Calculated properties

MoTc₄AlSi₂ (I4/mcm) was studied in DFT (r2SCAN), where its magnetization M equals 0.00 μ_B/atom.

Within r2SCAN+rVV10, RbK₂Au₃P₂ (R3̄m) is found to have a magnetization M of 0.00 μ_B/atom.

Within r2SCAN+U, layered lithium cobalt dioxide (R3̄m) is found to have a magnetization M of 0.00 μ_B/atom.

Within r2SCAN+rVV10, Cd₂ZnBe₇Te₁₀ (C2) is found to have a magnetization M of 0.00 μ_B/atom.